crystal  symmetry  system  method  calculated bandgap [eV]  experiment
YBiAl<sub>2</sub>O<sub>6</sub>  #155  lattice parameters set to LaBiAl<sub>2</sub>O<sub>6</sub> values  HSE06  3.62  -
Ga<sub>5</sub>AlSb<sub>6</sub>  #156  under biaxial strain of +0.75% in the (11-20) plane  LDA  0.00  -
MgCdHg<sub>2</sub>Se<sub>4</sub>  #25  -  HSE06@PBE  1.00  -
ScZn<sub>2</sub>Se<sub>3</sub>F  #187  external pressure of 8 GPa  PBEsol  1.01  -
NiMo2  I4/mmm  on the lattice of TiMo2  r2SCAN  0.00  -
NaSn<sub>3</sub>  #221  ε_[001] = +1.2%, uniaxial  PBEsol  0.00  -
Sn<sub>2</sub>GeSiO<sub>6</sub>  #146  -  PBE  2.05  -
Pb<sub>2</sub>HfTiO<sub>6</sub>  #87  -  RPBE  2.24  -
ScGa<sub>2</sub>AlS<sub>6</sub>  #8  external pressure of 3 GPa  PBE  1.36  -
BN  Fmm2  -  HSE06  4.64  BN (hexagonal, P63/mmc): band gap 5.97 eV (bulk)
O3-sodium cobalt oxide  -  -  GW (G0W0 from PBEsol)  1.54  -
willemite-II Si3N4  I-43d  -0.75% uniaxial strain along [111]  PBEsol  3.89  unstrained Si3N4 (amorphous): band gap 5.0 eV (stoichiometric)